First-principles data

HSE gives SrEuAsI (space group R3m) a net spin moment of 1.8 Bohr magnetons per atom.